DFT results

## MoBr⁻ formation from gaseous MoBr(CO) by electron-induced dipolar dissociation with loss of CO⁺
B2GP-PLYP-D3(BJ)//ωB97X-D3(BJ) results
remark: not checked against measurements
0 K thermochemical limit for the reaction: 14.27 eV

## gas-phase dissociative ionization e⁻ + GaMe3 → GaMe2 + CH3⁺ + 2 e⁻
ωB97M-V//ωB97X-D3(BJ) results
remark: not checked against measurements
0 K thermochemical limit for the reaction: 12.96 eV

## gas-phase dissociative electron attachment e⁻ + AuMe(N2) → AuMe⁻ + N2
PBE0-D3(BJ)//ωB97X-D3(BJ) results
remark: not checked against measurements
0 K thermochemical limit for the reaction: 0.05 eV

## electron-impact cracking of CHFClBr gas to CFClBr⁺ + H + 2e⁻
B2GP-PLYP-D3(BJ)//ωB97X-D3(BJ) results
remark: this method's mean absolute error is over its lab check's limit
0 K thermochemical limit for the reaction: 12.09 eV

## the gas-phase dissociative electron attachment e⁻ + IrH2Cl2 → IrH2Cl + Cl⁻
CCSD(T)//ωB97X-D3(BJ) results
remark: not checked against measurements
0 K thermochemical limit for the reaction: -0.18 eV

## electron-impact dissociative attachment of SnOF2 gas forming SnOF and F⁻
CCSD(T)//ωB97X-D3(BJ) results
remark: not checked against measurements
0 K thermochemical limit for the reaction: 0.53 eV

## the gas-phase dissociative ionization e⁻ + H2NCH2CH2NH2 → NH2CHCH2NH2 + H⁺ + 2 e⁻, parent molecule: ethylenediamine
CCSD(T)//ωB97X-D3(BJ) results
0 K thermochemical limit for the reaction: 17.47 eV

## the gas-phase ion-pair formation e⁻ + TaCl2Br → TaCl2⁺ + Br⁻ + e⁻
CCSD(T)//ωB97X-D3(BJ) results
remark: not checked against measurements; a ground state's spin is unsure
0 K thermochemical limit for the reaction: 8.55 eV